Task: estimate the r²SCAN+rVV10 result for a surface O atom (bonded to Si, and to Si of the adsorbate; level with the adsorbate-free surface's top heavy atom) beside the adsorbed product of the step O-H* + SiMe3(NC4H8) → O-SiMe2(NC4H8)* + CH4 on α-cristobalite SiO2(101) with 4.9 single silanols per nm² (coverage 0.61 per nm²) (remark: the product may have lower forms).
Answer: interatomic distance between bonded O and Si atoms 1.61 Å and d(O–Si_ads) 1.64 Å